Calculated properties

DFT (PBEsol) predicts that RbSc8Cl8 in R-3m has a volume of 26.2 Å³/atom. r2SCAN+rVV10 predicts that tetragonal GdCuHg22Cd8S32 in No. 111 has a D_calc of 6.72 g/cm3, an energy relative to competing phases of 53 meV per atom and a cohesion energy of 2.50 eV/atom. r2SCAN meta-GGA predicts that the (110) cubic palladium copper antimonide Pd2CuSb surface in No. 225 has an E_surf of 0.92 J m-2. r2SCAN+rVV10 gives trigonal europium tungsten sulfide EuW18S35 in No. 156 a max. atomic moment of 6.87 Bohr magnetons and a net magnetization of 0.00 T. HSE06 hybrid DFT gives rhombohedral lutetium silver sulfide LuAgS2 in No. 166 a formation enthalpy of -1.47 eV/atom. r2SCAN+U predicts that triclinic CuV2O6 (copper(II) metavanadate) in No. 2 has a D_calc of 3.92 g/cm3 and an energy relative to competing phases of -6 meV per atom. r2SCAN meta-GGA gives the (110) orthorhombic Ta-Nb-Re compound TaNb2Re3 surface in No. 65 an E_surf of 3.57 J m-2. r2SCAN meta-GGA gives the (21-31) surface of In3GaO6 in R-3 an E_surf of 1.26 J m-2. r2SCAN+rVV10 gives rhombohedral Ac-Mg-Ir compound Ac3MgIr in No. 160 an elastic shear modulus of 18 GPa and a Young's modulus of 47 GPa. r2SCAN meta-GGA gives the (0001) surface of Ti4Ge2C3 in P-3m1 (slab: large) a fluorine adsorption energy calculated with the r²SCAN functional of -0.69 eV. r2SCAN meta-GGA gives Fe6GaSb3 in R3m a volume of 16.1 Å³/atom. r2SCAN meta-GGA predicts that the (100) orthorhombic zinc beryllium telluride Zn2Be3Te5 surface in No. 36 has an IP of 5.59 eV. r2SCAN meta-GGA predicts that orthorhombic indium niobium oxide InNb2O5 in No. 62 has an elastic shear modulus of 24 GPa and a Young's modulus of 61 GPa. the study of adsorption in HSE06 (starting from r2SCAN's structures) predicts that the (010) surface of Ag2CrO4 in Pnma (slab: large) has a ΔE_ads(OH) at the HSE06 level of 1.93 eV. r2SCAN+rVV10 gives tetragonal CuGeSbTe in No. 113 a formation enthalpy of -0.01 eV/atom. HSE06 hybrid DFT predicts that monoclinic calcium copper titanium oxide CaCu2TiO4 in No. 15 has a computed band gap E_g of 3.10 eV.